Simulation summary

compound  symmetry  method  min. optical phonon freq. at Γ (imag. as negative) [cm-1]
Ag7AuCd2Sb  Cm  MACE-MPA-0 (machine-learned potential)  51.56
Al1 Cu4 Li1  C2/m  DFT (r2SCAN)  122.7